Computed values

## missing O atom with H added, near the boundary of amorphous SiO2 on amorphous InGaZnO4, 3.1 Å from interface 2 on the amorphous InGaZnO4 side
DFT (r2SCAN) results
remark: one site in one model; the glass itself may hold the carrier; the passivant doesn't stay bonded at the defect; an unsure charge correction; its depth differs with its charge; the same calculation in HSE06 missed its lab check
thermodynamic charge-state transition energy (+3/+1) measured from the valence band top of amorphous InGaZnO4: 1.39 eV

## an O vacancy with added N near the interface of amorphous Al2O3 on amorphous InGaZnO4, 0.2 Å into the amorphous InGaZnO4 from interface 1
TASK results
remark: one site in one model; a metastable level in HSE06; the glass itself may hold the carrier; the defect moves or rebonds away from this site; includes a wider rearrangement of the stack; its depth differs with its charge; the same calculation in HSE06 missed its lab check
thermodynamic charge-state transition energy (+4/+3) measured from the valence band top of amorphous InGaZnO4: 1.82 eV